Simulation summary

tetragonal hafnium titanate in I4_1md, tetragonal
functional: PBEsol0
remark: doubtful: it includes the strain energy of another functional's geometry
energy of mixing from TiO2 and HfO2 in the P42/mnm structure: 24.87 meV/atom